Crystal	Symmetry	Case	Theory	Remark	Result
La2AgCu3Al4	P-4m2	substitutional Pt impurity at the Ag site (PtAg), 1 out of 4	DFT (PBEsol)	-	N(E) within ~0.4 eV of E_F 0.653 states/eV per atom
MgTi2C	R3m	(11-20)-oriented surface, 9.2 Å thick	PET-OMAD-S (machine-learned potential)	-	specific surface energy 2.16 J/m^2
SrZnO2	Pnma	(0 1 0)-oriented surface, 8.3 Å thick	HLE16	-	electron affinity 2.41 eV
CaYO4	Cm	-	MACE-MPA-0 (machine-learned potential)	-	G_H 36.99 GPa; Hill-averaged Young's modulus 98.06 GPa; Poisson's ratio ν_H in the Hill approximation 0.326; polycrystalline longitudinal elastic wave velocity v_l 6.169 km/s; v_t (polycrystal) 3.137 km/s; θ_D from elastic constants 432.1 K
Sr4PSbICl	P2/m	-	DFT (PBEsol)	doubtful	direction-averaged hole mass m_h (harmonic mean) 0.483 m_0
SbSeO	C2	freestanding sheet, layer count 1	HSE06+D3(BJ)	-	ionization potential (IP) 5.43 eV
ScTiCo2	Fm-3m	-	DFT (LDA)	-	net magnetic moment μ 0.00 μB per atom
Ba4Na4Se3SF4	I4mm	-	PET-MAD-S 1.6 (machine-learned potential)	-	G_H 21.90 GPa; Hill-averaged Young's modulus 55.39 GPa; ω_max(Γ) of the simulation cell 306.9 cm-1; E_mix (ref. BaNaSeF and BaNaSF, both P4/nmm) 2.076 meV per atom; Poisson's ratio ν_H in the Hill approximation 0.265; polycrystalline longitudinal elastic wave velocity v_l 4.000 km/s
Cd3ZnTe3Se	Cm	-	optB88-vdW	doubtful: it includes the strain energy of another functional's geometry	E_mix (ref. Cd3ZnTe4 and Cd3ZnSe4, both I-42m) 6.720 meV per atom
LaYAu8Ag4	P4/mmm	-	vdW-DF	-	N(E) within ~0.4 eV of E_F 0.459 states/eV per atom
MnS2O6F2	P-3	freestanding sheet, number of layers: 3	r2SCAN+rVV10	-	cleavage energy 0.20 J/m^2
MnFe5Ni6	C2/m	(1 0 0)-oriented surface, 12.2 Å thick	DFT (PBEsol)	-	average nearest-neighbor distance 2.443 Å; slab thickness between the outermost nuclei 10.18 Å; shortest interatomic distance 2.434 Å
Sr3ZnN	Pm-3m	-	HISS	-	N(E) within ~0.4 eV of E_F 0.552 states/eV per atom
PtPdNi2	R-3m	(11-20) surface, 6.6 Å film	DFT (PBEsol)	-	work function 4.88 eV
TiS3	P2_1/m	substitutional Y impurity at the Ti site (YTi), 1 out of 8	DFT (PBEsol)	doubtful: it includes the strain energy of another functional's geometry	substitutional energy -0.14 eV
InGaAl3P5	P1	neutral Al vacancy (site 2 of 3), 40-atom cell, from the pure elements	AM05	doubtful: it includes the strain energy of another functional's geometry	formation energy 5.03 eV
Cd5HgSe4Te2	Cm	neutral Se monovacancy (VSe) (site 4 of 4), 36 atoms per supercell, pure elements as reference	DFT (r2SCAN)	-	formation energy 2.93 eV
CrAsTe	P2_13	(0 0 1)-oriented surface, 9.4 Å thick	DFT (PBEsol)	-	electron affinity 4.65 eV
AuCu	Pm-3m	(1 1 0)-oriented surface, 10.8 Å thick	r2SCAN+SOC	-	N(E) within ~0.2 eV of E_F 0.315 states/eV per atom
CuGa3P2Se2	P-4m2	substitutional Si impurity at the P site (SiP), x_Si = 25%	hybrid DFT (HSE06)	-	calculated largest energy gap near the Fermi level 1.383 eV; calculated occupied-unoccupied gap 0.000 eV
La6In2GaGe	F222	-	PET-MAD-S 1.6 (machine-learned potential)	doubtful: the cell and its end members may not have kept one structure	E_mix (ref. La3InGa and La3InGe, both Fmmm) 1.86 meV per atom
Ca2Pd3Sb4	I4/mmm	neutral Ca monovacancy (VCa) (12-fold site), 36 atoms per supercell, pure elements as reference	DFT (PBEsol)	-	formation energy 3.33 eV
MgZn3SeTe3	Cm	(0 1 0)-oriented surface, 8.5 Å thick	hybrid DFT (HSE06)	-	electron affinity 3.17 eV
Ca2AgGa6Sn	C222	-	DFT (PBEsol)	-	N(E) within ~0.4 eV of E_F 0.257 states/eV per atom
LuIrAl	P-62m	-	rev-vdW-DF2	-	N(E) within ~0.4 eV of E_F 0.607 states/eV per atom
Sc2MnRh5B2	P4/mbm	substitutional Cr impurity at the Mn site (CrMn), 1 out of 4	DFT (r2SCAN)	not the ground state	N(E) within ~0.4 eV of E_F 0.396 states/eV per atom; spin polarisation in the vicinity of the Fermi level 32.28 %; total magnetization of the cell 15.71 μB; largest atomic spin magnetic moment 4.057 μB
FeCo2Ni	R3m	(11-20)-oriented surface, 4.9 Å thick	BLYP	-	N(E) within ~0.2 eV of E_F 1.118 states/eV per atom; spin polarisation in the vicinity of the Fermi level -68.67 %; largest atomic spin magnetic moment 3.003 μB
YNi4Ga2Al	R-3m	(10-10) surface, 4.6 Å film	DFT (PBEsol)	-	average nearest-neighbor distance 2.389 Å; slab thickness between the outermost nuclei 3.732 Å; shortest interatomic distance 2.296 Å
TiBi2	I4/mcm	(101) surface, 8.9 Å film	hybrid DFT (HSE06)	-	calculated band gap 0.00 eV
RhPd8	I4/mmm	(110) surface, 17.4 Å film	r2SCAN+SOC	-	work function 5.02 eV
K2Te3	Pnma	substitutional Na impurity at the K site (NaK), 1 out of 24	DFT (PBEsol)	-	substitutional energy 0.47 eV
IrF4	Fdd2	(0 1 0)-oriented surface, 9.5 Å thick	DFT (PBEsol)	-	specific surface energy 0.60 J/m^2